Calculated properties

BaAlCuTe2Se in Cmc21, on the lattice of BaScCuTe2Se / HSE / computed smallest direct gap: 0.382 eV
Ga<sub>4</sub>Al<sub>2</sub>P<sub>3</sub>As<sub>3</sub> in Pm, No. 6 / GW (G0W0@PBE) / computed smallest direct gap: 1.816 eV
sodium lanthanum titanate (NaLaTi<sub>2</sub>O<sub>6</sub>) in P4/mmm, No. 123, -1.6% uniaxial deformation along [110] / GGA-PBEsol / computed smallest direct gap: 2.140 eV
Hf<sub>3</sub>SSe<sub>3</sub>Te<sub>2</sub> in Cm, No. 8 / r2SCAN+rVV10 / computed smallest direct gap: 0.387 eV